| compound | symmetry | method | remark | result |
|---|---|---|---|---|
| monoclinic In$_4$Sb$_2$Se$_9$ | Cm, monoclinic | PET-OMAD-S+D3(BJ) (machine-learned potential) | - | bulk modulus B$_0$ 48 GPa |
| cubic Fe$_6$Ga$_2$N | Fm$\bar{3}$m, cubic | DFT-PBEsol | doubtful: the cell is unstable against strain in DFT | G$_H$ 77.34 GPa; polycrystalline Young's modulus (Hill) 209.0 GPa; stiffness matrix element C11 291.4 GPa; stiffness matrix element C12 205.7 GPa; stiffness matrix element C44 114.7 GPa; Voigt-Reuss-Hill Poisson ratio ν$_{VRH}$ 0.351 |